Computed values

HSE06 on r²SCAN geometries predicts that an O atom (bonded to 3 Ga; 3.38 Å from the defect) at an O vacancy (charge 0; the missing O was bonded to 4 Ga; nearest metals Ga at 1.5 Å, Ga at 2.0 Å, Ga at 2.3 Å, Ga at 2.4 Å and Ga at 3.3 Å) in amorphous In-Ga oxide (In:Ga = 1:5) (remark: such values missed their lab check; a learned potential made the glass) has a C_Q (e²qQ/h) of ¹⁷O of 5.20 MHz.

HSE06 on r²SCAN geometries gives an O atom (bonded to 3 Ga; 3.67 Å from the defect) at an O vacancy (charge 0; the missing O was bonded to 3 Ga; nearest metals Ga at 1.5 Å, Ga at 1.6 Å, Ga at 2.8 Å, Ga at 3.1 Å and Ga at 3.7 Å) in amorphous Ga-Zn oxide (Ga:Zn = 5:1) (remark: such values missed their lab check; a learned potential made the glass) a C_Q (e²qQ/h) of ¹⁷O of 5.09 MHz.

LAK on r²SCAN geometries predicts that an O atom (bonded to 4 Zn; 3.33 Å from the defect) (the lower in coupling of 2 such) at an O vacancy (charge 0; the missing O was bonded to 1 In and 3 Zn; nearest metals Zn at 1.7 Å, Zn at 1.7 Å, Zn at 1.7 Å, In at 2.5 Å and In at 3.4 Å) in a-InZnO (In:Zn = 1:5) (remark: such values missed their lab check; a learned potential made the glass) has a C_Q (e²qQ/h) of ¹⁷O of 0.88 MHz.

LAK on r²SCAN geometries gives an O atom (bonded to 1 Ga and 2 Zn at 1.79 to 1.93 Å) in amorphous In-Ga-Zn oxide (In:Ga:Zn = 1:3:6) (defect-free, quenched sample 5) (remark: such values missed their lab check; a learned potential made the glass) a C_Q (e²qQ/h) of ¹⁷O of 4.88 MHz.

DFT (r2SCAN) predicts that an O atom (bonded to 4 In; 2.84 Å from the defect) at interstitial H (charge +1; as a hydroxyl; nearest metals In at 2.6 Å, In at 2.6 Å, In at 2.6 Å, In at 2.8 Å and In at 3.4 Å) in amorphous In-Zn oxide (In:Zn = 5:1) (remark: such values missed their lab check; a learned potential made the glass; the sign means little, as η is near 1) has a C_Q (e²qQ/h) of ¹⁷O of -2.76 MHz and an asymmetry ηQ of the quadrupole coupling tensor of 0.94.

r²SCAN with semicore states gives an O atom (bonded to 2 In and 2 Zn at 1.96 to 2.28 Å) in a-InZnO (In:Zn = 2:1) (pristine, quenched model 6) (remark: such values missed their lab check; a learned potential made the glass) a C_Q (e²qQ/h) of ¹⁷O of 4.06 MHz.

DFT (r2SCAN) gives an O atom (bonded to 3 In; 2.48 Å from the defect) at interstitial H (charge -1; as H on metal; nearest metals In at 1.8 Å, In at 1.9 Å, In at 2.9 Å, In at 3.0 Å and Ga at 3.7 Å) in a-InGaO (In:Ga = 2:1) (remark: such values missed their lab check; a learned potential made the glass; usually not the lowest form at this charge) a C_Q (e²qQ/h) of ¹⁷O of 4.72 MHz and an asymmetry ηQ of the quadrupole coupling tensor of 0.83.

LAK on r²SCAN geometries gives an O atom (bonded to 4 Zn at 1.94 to 1.97 Å) in a-GaZnO (Ga:Zn = 1:5) (pristine, quenched model 7) (remark: such values missed their lab check; a learned potential made the glass) a C_Q (e²qQ/h) of ¹⁷O of 1.57 MHz.